DFT results

AgAs2 (silver arsenide) [P21/c] by vdW-DF-cx => theoretical smallest direct gap 0.543 eV